Computed values

Within r²SCAN + transition-state theory with a kT/h prefactor, O-vacancy defect near the interface of an amorphous HfO2 film on amorphous SiO2 (model #2) (1.2 Å into the amorphous SiO2 from interface 1, total charge 0, reaction: Si-Si + H2 → Si-H + H-Si) (remark: one path at one site in one model; an end point may not be fully relaxed; may include a change elsewhere in the stack; the products have a lower arrangement; not checked against measurements) is found to have a log10 of the backward rate constant in s⁻¹, including ZPE correction, at 125 °C of -10.5 and a log10 of the backward rate constant in s⁻¹, including ZPE correction, at 400 °C of -0.7. Within DFT-r2SCAN, TiO2 (P42/mnm, #136) (rutile-type, tension parallel to [001] (other stress components fully relaxed)) (remark: past the first instability in r2SCAN) is found to have a lateral strain normal to both the tensile axis and [100] at 15% elongation of -4.6 %, a lateral strain normal to both the tensile axis and [100] at 17.5% elongation of -5.1 %, a lateral strain normal to both the tensile axis and [100] at 20% elongation of -5.6 %, a lateral strain normal to both the tensile axis and [100] at 22.5% elongation of -6.1 %, a lateral strain normal to both the tensile axis and [100] at 25% elongation of -6.5 % and a lateral strain normal to both the tensile axis and [100] at 27.5% elongation of -6.9 %. the transition state of the gas-phase reaction Ru(C2H5)Cp(CO)2 + Si(CH3)(OSiH3)3 → Ru(C2H5)(CH3)(CO)2 + Si(OSiH3)3(cyclo[CHCHCHCHCH]) (singlet path; second reactant: a molecular model of a methyl; surface modeled: a low-k organosilicate) was studied in ωB97X-D3(BJ) (remark: another of the model's groups binds in the highest saddle, which may lie too low), where its imaginary frequency magnitude equals 369 1/cm, its internuclear distance R(Ru–O) of the additional bond between the two reactant fragments equals 2.23 Å, its MBO(Ru–O) for the additional bond between reactants 1 and 2 equals 0.19 and its sum of Hirshfeld charges on the atoms of the first reactant equals 0.26 e. Within r²SCAN+rVV10, a single Cl adatom on monolayer MoTe2 is found to have a shortest distance to an Te atom at the transition state of the lowest-barrier hop of 3.07 Å, a vertical distance above the clean surface's outermost atom at the saddle of the minimum-barrier hop of 2.35 Å, a q_Bader at the saddle point of the easiest hop of -0.61 e and a size of the adatom's Hirshfeld spin moment at the activated state of the easiest hop of 0.13 Bohr magnetons. polar o-phase ZrO2 (Pca2_1) doped with Mg on 3.12% of cation sites, with 1.56% of the O sites vacant for charge compensation and a further 3.12% vacant uncompensated (σ = 0, single SQS configuration, Zr31MgO61) was studied in DFT-HSE06 (remark: not checked against measurements), where its bulk modulus (Voigt–Reuss–Hill average) equals 189 GPa and its polycrystalline shear modulus in the Hill approximation equals 93 GPa. An O atom (neighbours Zn at 1.92 Å (which has 4 O), In at 2.08 Å (4 O), In at 2.15 Å (5 O), Zn at 2.19 Å (5 O); 3.19 Å from the defect) at interstitial H (charge -1; as H on metal; nearest metals In at 1.8 Å, Zn at 1.9 Å, Zn at 2.1 Å, In at 2.9 Å and In at 2.9 Å) in a-InZnO (In:Zn = 1:2) was studied in r²SCAN ΔSCF (remark: not checked against measurements; a learned potential made the glass; usually not the lowest form at this charge; without the cell's charged background, about 0.2 eV higher per unit of positive charge), where its E_B(O 1s) − ⟨E_B(O 1s, defect-free film)⟩ equals -0.02 eV. An O atom (bonded to 4 In; 3.32 Å from the defect) at interstitial H (charge -1; as a hydroxyl; nearest metals In at 2.6 Å, In at 2.6 Å, In at 2.7 Å, Ga at 3.1 Å and In at 3.1 Å) in amorphous In-Ga-Zn-O (In:Ga:Zn = 4:1:1) was studied in DFT-r2SCAN (remark: not checked against measurements; a learned potential made the glass; metals trap two of the electrons, and in HSE06 such forms are almost never as stable as charge +1; includes a lasting rearrangement of the glass; without the cell's charged background, about 0.2 eV higher per unit of positive charge; with the core hole its sign may differ), where its initial-state O 1s core-level binding energy shift relative to the O average in the defect-free film equals -0.20 eV and its initial-state O 1s core-level binding energy shift relative to the same atom in the defect-free structure equals 0.18 eV. An ordered monolayer of the phosphonic acid C6H2F5O3P (R-PO(OH)2 → RPO3H* + ½ H2, R = pentafluorophenyl) on bare Ag(111) surface (3.97 molecules per square nanometre, with 2 in the computational cell) was studied in rev-vdW-DF2 (remark: not checked against measurements), where its per-molecule reaction energy ΔE_r (from the uncoated surface and gaseous reactant, ΔE_r < 0 favorable) equals -1.48 eV, its ΔE_rxn per unit area (vs uncoated surface + gas, negative if exothermic) equals -5.9 eV/nm² and its work function of the bare surface equals 4.80 eV. cleavage of SiH3CH3* into SiH2CH3* + H* on a tetragonal MoSi2(112) slab terminated by Si and pre-covered by 1.8 C6H6 per nm² (cell cross-section 1.65 nm^2) was studied in RPBE//rev-vdW-DF2 (remark: the reactant is unbound in this method, so this means little), where its forward barrier E_a,fwd, referenced to the adsorbed reactant equals 0.74 eV. the surface reaction cyclo[C(O)CCHCHCHCH](ads) → cyclo[C(O)CCCHCHCH](ads) + H(ads) on Ir(100) was studied in harmonic transition-state theory on r²SCAN+rVV10//rev-vdW-DF2 (remark: the same calculation in rev-vdW-DF2 missed its lab check on barriers), where its log₁₀ of the forward rate constant k_f (s⁻¹) at 200 °C equals 8.3, its log₁₀ of the forward rate constant k_f (s⁻¹) at 300 °C equals 9.2, its log₁₀ of the forward rate constant k_f (s⁻¹) at 400 °C equals 9.9 and its log10 of the site-normalized backward rate constant in s⁻¹ at unit coverages, 300 °C equals 7.0. the aqueous etch step in which the Si-O bond of the Ga-silicate cluster SiF3-OGa(OH)2(H2O) is acid-hydrolyzed with H3O⁺ (associative pathway, 3 additional explicit waters, etchant concentration 1 mol/L) was studied in ωB97M-V/SMD//B3LYP-D4 (remark: this method missed its lab check; the metal has fewer neighbors than in many solids, so may react far more easily than its film; the metal may hold too few waters; forms with a further bridge, which can be much lower, were left out), where its gas-phase electronic energy component of the Gibbs free energy of activation at 25 °C equals 115.4 kJ/mol, its continuum solvation contribution to the Gibbs energy of activation at 25 °C equals -72.8 kJ/mol, its contribution of the zero-point energy change to the free energy of activation at 25 °C equals -9.0 kJ/mol, its thermal enthalpy correction to ΔG‡ (excluding ZPE) at 25 °C equals -1.8 kJ/mol and its −TΔS contribution to ΔG‡ at 25 °C equals 2.7 kJ/mol. A vacancy on the O sublattice next to W at the Hf position in HfZrO4 (Pc, #7) (polar orthorhombic phase, Hf and Zr in alternate (001) planes, charge 0, spin 1, on the O site with 2 Hf and 2 Zr at a mean 2.19 Å, about C1 symmetry, nucleus: Zr with 6 O at 2.04 to 2.36 Å, 3.3 Å from the atom with the most spin) was studied in DFT-HSE06 (remark: not checked against measurements), where its C_Q(⁹¹Zr) equals -25.1 MHz and its asymmetry parameter of the electric-field-gradient (EFG) tensor equals 0.76. An O atom (bonded to 2 In and 1 Ga; 2.89 Å from the defect) at an O vacancy holding two H (charge 0; as two H on metals; the missing O was bonded to 4 In; nearest metals In at 2.2 Å, In at 2.2 Å, In at 2.3 Å, In at 2.4 Å and Ga at 3.7 Å) in a-InGaO (In:Ga = 2:1) was studied in HSE06 on r²SCAN geometries (remark: such values missed their lab check; a learned potential made the glass), where its ¹⁷O quadrupolar coupling constant C_Q equals 5.39 MHz. A N self-interstitial next to Si at the Ga position in wurtzite GaN (charge +1, spin 1/2, about Cs symmetry, nucleus: N with 1 N at 1.35 Å, 1 Si at 1.69 Å and 1 Ga at 1.94 Å, part of the defect, 1.35 Å from the atom with the most spin) was studied in DD-PBE0 on HSE06 geometries, where its isotropic part of the nitrogen-14 hyperfine tensor equals 4.94 MHz, its nitrogen-14 anisotropic hyperfine parameter (A∥ − a)/2 equals 9.32 MHz, its ¹⁴N nuclear quadrupole coupling constant equals -5.31 MHz and its atomic spin population (Voronoi partitioning) equals 0.157 electrons. Within RPBE, an adsorbed Co monomer at a type-B step (triangular microfacet) on Ni(111) (remark: the same calculation in r2SCAN+rVV10 missed its lab check on barriers; the adatom is metastable, as it's lower once it enters or rearranges the surface) is found to have an activation energy for adatom hopping on the upper terrace of 0.103 eV, an E_a for hopping along the step foot of 0.326 eV, an E_a for step descent by hopping (initial state at the upper step edge) of 0.626 eV, an additional step-edge barrier for hopping down, taken as descent saddle energy minus terrace saddle energy of 0.524 eV, a descent saddle-point energy for the exchange mechanism, relative to the upper-edge adsorption site of 0.171 eV and a step-edge (Ehrlich–Schwoebel) barrier for interlayer exchange, descent saddle minus terrace saddle of 0.068 eV. Within r²SCAN with a full core hole, an O atom (neighbours Ga at 1.81 Å (which has 4 O), Ga at 1.85 Å (4 O), Zn at 1.99 Å (4 O)) in a-GaZnO (Ga:Zn = 5:1) (defect-free quenched configuration #2, spectral broadening 1 eV, measured ZnO peak used as the energy calibration standard) (remark: not checked against measurements; a learned potential made the glass) is found to have a peak absorption cross section at the oxygen K edge (1st peak out of 4) of 1.08 Mb, a peak absorption cross section at the oxygen K edge (2nd peak out of 4) of 1.00 Mb, a photoabsorption cross-section σ at the 3rd of 4 O K-edge peaks of 0.75 Mb and an absolute height of the 4th of 4 oxygen K-edge XAS peaks of 0.49 Mb.